Compound; Space group; Theory; Cell volume per atom [A^3/atom]
PaIr₂P₂; P-3m1; DFT-r2SCAN; 17.3